Calculated properties

formula  space group  system  functional  rigid-body separation energy E$_{sep}$ at a crack opening of 0.15 Å [J m⁻²]  rigid-body separation energy E$_{sep}$ at a crack opening of 0.3 Å [J m⁻²]  rigid-body separation energy E$_{sep}$ at a crack opening of 0.45 Å [J m⁻²]  rigid-body separation energy E$_{sep}$ at a crack opening of 0.6 Å [J m⁻²]  rigid-body separation energy E$_{sep}$ at a crack opening of 0.8 Å [J m⁻²]  rigid-body separation energy E$_{sep}$ at a crack opening of 1.05 Å [J m⁻²]
calcium oxide  Fm$\bar{3}$m  cleavage fracture on (110) planes, cut between atomic planes 1.69 Å apart, with Ca and O outermost on both sides  r2SCAN  0.089  0.308  0.602  0.930  1.372  1.882